Computed values

clean Si-Co-Si trilayer-terminated CoSi2(111), Cl atom (bonded to Sn; one of 2 alike) of intact adsorbed SnCl4, surface coverage 0.91 nm⁻² by r²SCAN ΔSCF on r²SCAN+rVV10 geometries (remark: not checked against measurements; partly dissociated, with a bond stretched by over 18%; at best metastable, as a reacted form is lower) → ΔBE(Cl 2p3/2) vs. Cl bonded to Sn in SnCl4(g) (adsorbate-free surface work function Φ added) -2.94 eV, Cl 2p3/2 BE shift, initial-state part (adsorbate-free surface WF added, reference: Cl bonded to Sn in gas-phase SnCl4) -0.59 eV, Cl 2p3/2 BE shift due to final-state effects, referenced to Cl bound to Sn in SnCl4 vapor (WF of the adsorbate-free surface added to the BE) -2.35 eV
bare (100)-oriented germanium surface with asymmetric dimers in a primitive (2×2) pattern, Cl atom (in Cl3Ti; bonded to Ti, and to Ge of the surface) of the adsorbed product of the step TiCl4 → TiCl3* + Cl*, surface coverage 0.78 nm⁻² by PBEsol ΔSCF on r²SCAN+rVV10 geometries (remark: not checked against measurements; the product may have lower forms) → Cl 2p3/2 binding energy minus that of Cl bonded to Ti in gaseous TiCl4 -2.05 eV